{"formula": "bare (111) slab of bixbyite-phase In2O3", "case": "Mo atom (bonded to 6 F, and to O of the surface) of intact adsorbed MoF6, at a coverage of 0.56/nm²", "xc": "r2SCAN+rVV10", "remark": "partly dissociated, with a bond stretched by over 18%; at best metastable, as a reacted form is lower; a bond of the surface opens", "shortest bond length Mo-F [Å]": 1.85, "longest bond length Mo-F [Å]": 2.18, "bond length Mo-O (to the surface) [Å]": 1.82, "height above the adsorbate-free surface's top heavy atom [Å]": 1.9}